silicon (100) surface (2×1) whose dimers each carry one hydrogen atom and one OH group, with all the groups on the same side of the row, surface Si atom (bonded to O and Si, and to F and Cl of the adsorbate; 0.6 Å above the adsorbate-free surface's top heavy atom) beside reacted ClF3 (split into Cl (on Si) and 3 × F (on Si)), surface concentration Γ = 0.85 nm⁻²; PBEsol ΔSCF on r²SCAN+rVV10 geometries (remark: other products may be lower); Si 2p3/2 binding energy (referenced to the vacuum level of the adsorbate-free surface, calibrated to one measured line): 106.68 eV; Si 2p3/2 binding energy shift relative to the substrate peak: 2.97 eV